Simulation summary

Co5Cu2 in R-3m
functional: r2SCAN
ΔE_f: 0.06 eV/atom

Nb4SeS11 in Pm
functional: rev-vdW-DF2
ΔE_f: -0.97 eV/atom

Zr4HfTaMo2C8 in C2/m
functional: SevenNet-0 (machine-learned potential)
ΔE_f: -0.64 eV/atom

TaAu5 in Amm2
functional: PBEsol
ΔE_f: -0.01 eV/atom

YLuNi2In4 in Amm2
functional: optB86b-vdW
remark: doubtful: it includes the strain energy of another functional's geometry
ΔE_f: -0.45 eV/atom

Y2RuFe3 in P63/mmc
functional: HSE06
remark: doubtful: it includes the strain energy of another functional's geometry
ΔE_f: -0.01 eV/atom

Ti4SiC2As in P-6m2
functional: SevenNet-l3i5 (machine-learned potential)
ΔE_f: -0.91 eV/atom

ZnIn2Se4 (zinc indium selenide) in P3m1
functional: r2SCAN+rVV10
ΔE_f: -0.67 eV/atom

Ta2W3Mo2 in C2/m
functional: r2SCAN
ΔE_f: -0.11 eV/atom

AlGeP in P3m1
functional: SCAN
remark: doubtful: it includes the strain energy of another functional's geometry
ΔE_f: -0.44 eV/atom

CaIrGa3 in I4mm
functional: PBEsol
ΔE_f: -0.49 eV/atom

Ir8Si3Ge in Pm
functional: MACE-MPA-0 (machine-learned potential)
ΔE_f: -0.37 eV/atom

CoTiRhSe4 in Cm
functional: MACE-MPA-0 (machine-learned potential)
ΔE_f: -0.62 eV/atom

La6GeTe5 in C2/m
functional: r2SCAN+rVV10
remark: doubtful: it includes the strain energy of another functional's geometry
ΔE_f: -1.76 eV/atom

TaWN in P31m
functional: PBEsol
ΔE_f: -0.62 eV/atom

Pb2CdTe3 in P-3m1
functional: r2SCAN
ΔE_f: -0.47 eV/atom